Calculated properties

r2SCAN+rVV10 predicts that Pa₃Al(001) [I4/mmm, tetragonal] has a surface energy per unit area of 1.98 J/m2.
r2SCAN predicts that LiIrIn₂(110) [Fm3̄m, cubic] has a surface energy per unit area of 0.98 J/m2.
r2SCAN+rVV10 gives L21 Cu₂ZrAl(221) a surface energy per unit area of 2.15 J/m2.
r2SCAN predicts that Mg₂₆FeO₂₇(110) [Fm3̄m, cubic] has a surface energy per unit area of 1.09 J/m2.
r2SCAN+rVV10 predicts that LaOs₂B₂(110) [Fddd, orthorhombic] has a surface energy per unit area of 2.12 J/m2.
r2SCAN+rVV10 gives Ba₂AgO₂Br(101̄7) [R3̄m, rhombohedral] a surface energy per unit area of 0.55 J/m2.
r2SCAN predicts that the (110) surface of AcMg2Ga2 [P4/mmm] has a surface energy per unit area of 0.96 J/m2.
r2SCAN predicts that ScAu₄(110) [I4/m, tetragonal] has a surface energy per unit area of 1.30 J/m2.
r2SCAN gives the (331) surface of HfZrOs2 [Fm-3m] a surface energy per unit area of 2.91 J/m2.
r2SCAN+rVV10 predicts that the (001) surface of ThCr2Si2-type SrCo2Si2 [I4/mmm] (another cut, no spin) has a surface energy per unit area of 1.40 J/m2.
r2SCAN predicts that Zr₂Ir₂Cd(101) [Immm, orthorhombic] has a surface energy per unit area of 1.67 J/m2.
r2SCAN gives the (100) surface of Mg26MnO27 [Fm-3m] a surface energy per unit area of 1.06 J/m2.